formula  space group  system  method  remark  result
LaPdAl11  P-1, #2  -  DFT-r2SCAN  -  average DOS within approximately ±0.4 eV of the Fermi level 0.405 states/eV per atom
CuSn2GaO4  C2/m, #12  (100) facet, 16.9 Å thick layer  HISS  -  computed band-gap energy 2.22 eV
AlZrTaO6  P42nm, #102  neutral point defect O_i, periodic cell with 36 atoms  DFT-r2SCAN  -  largest displacement of a host atom 1.000 Å
Ca6Zn5Ga  Cmmm  neutral Zn vacancy (site 1 of 3), 36-atom cell, from the pure elements  DFT-HSE06  doubtful: it includes the strain energy of another functional's geometry  formation enthalpy 0.59 eV